DFT results

monoclinic Hg₃Br₂ [C2/m, monoclinic]; r²SCAN+D4, averaged at 300 K; average hole effective mass: 0.56 m₀
monoclinic NaSeO₂F [Cc, monoclinic]; r²SCAN, of the electrons alone, at long wavelengths; refraction index: 1.659; birefringence Δn: 0.092
monoclinic NaNbMoO₆ [P2₁, monoclinic]; DFT (r2SCAN); total magnetic moment per atom: 0.00 μB/atom
trigonal Ba₂Ga₃SnH₃ [P3m1, trigonal]; DFT (PBE); ΔH_f: -0.48 eV/atom